Rb2Mg(CO3)2 (space group R-3m, No. 166) by r2SCAN => per-atom electron population of the occupied Rb(4p) states 6.0, centre of gravity of the occupied Rb 4p states with respect to the top of the valence band -9.46 eV, per-atom electron population of the occupied C(2p) states 1.4, centre of gravity of the occupied C 2p states with respect to the top of the valence band -6.16 eV, per-atom electron population of the occupied O(2p) states 4.9, centre of gravity of the occupied O 2p states with respect to the top of the valence band -3.33 eV
half-Heusler UPtSn by r2SCAN => reflectance trough wavelength 390 nm, minimum reflectance of the dip 35 %